Computed values

K3Sr5Ge4Ta4O24 (P-6m2) by r²SCAN → mean atomic volume 12.3 Å3/atom
Ba2CuP (P63/mmc) by r2SCAN+rVV10 → exfoliation energy normalised by in-plane area 22.7 meV Å⁻², exfoliation energy E_exf (dispersion term omitted) 17.1 meV Å⁻²
Ca2TiSn(SO4)6 (R3) by r2SCANh → computed smallest direct gap 3.96 eV, computed band gap including spin-orbit coupling 3.94 eV, volumetric mass density 2.71 g/cm^3, ΔE vs. competing phases -2 meV atom⁻¹
Ta2MoTe2S4 (R-3m) by r2SCAN+rVV10 → mean atomic volume 21.3 Å3/atom